DFT results

dimerized Si(100) (2×1) fully covered by OH/H pairs, one per dimer, with the OH groups in line along one side of the row, Cl atom (in Cl2Si; bonded to Si; one of 2 alike) of reacted SiCl2 (turned into Cl2HOSi (with OH from the slab, on Si)), coverage 0.85 × 10¹⁴ cm⁻² by HSE06 ΔSCF on r2SCAN+rVV10 geometries (remark: its lab check passed, but had no case like this; the surface is metastable, as it has a lower form; other products may be lower) => core-level Cl 2p3/2 binding energy (from the vacuum level of the adsorbate-free surface, calibrated to one measured line) 204.17 eV
underdense amorphous InGaZnO$_4$ of density 4.75 g/cm³, O atom (bonded to 2 In and 1 Ga; to 3 In and 1 Ga without the defect; 2.39 Å from the defect) at interstitial H (charge -1; as a hydroxyl; nearest metals In at 2.5 Å, Zn at 2.7 Å, Zn at 2.7 Å, In at 3.6 Å and Ga at 3.6 Å) by r2SCAN (remark: not checked against measurements; a learned potential made the glass; metals trap two of the electrons, and in HSE06 such forms are almost never as stable as charge +1; without the cell's charged background, about 0.2 eV higher per unit of positive charge; with the core hole its sign may differ) => initial-state O 1s binding-energy shift (relative to its element's mean in the defect-free film) -0.76 eV, initial-state O 1s binding-energy shift (relative to the same atom without the defect) -0.42 eV